r2SCAN predicts that Cu2InGaS4 [I-4] has a splitting of the top two valence bands of 0.00 eV.